With r2SCAN meta-GGA, we obtain for the Mg–vacancy complex (MgB–VB) in h-boron nitride in #194 (at the experimental lattice parameters, charge state -2) a Bader charge of B (one atom 2.4 Å from the defect's centre) of 2.24 e, a Bader charge of B (one atom 2.9 Å from the defect's centre) of 2.17 e, a Bader charge of N (one atom 2.9 Å from the defect's centre) of -2.21 e, a Bader charge of N (one atom 3.1 Å from the defect's centre) of -2.23 e, a Bader charge of B (one atom 3.1 Å from the defect's centre) of 2.12 e and a Bader charge of N (one atom 3.2 Å from the defect's centre) of -2.20 e.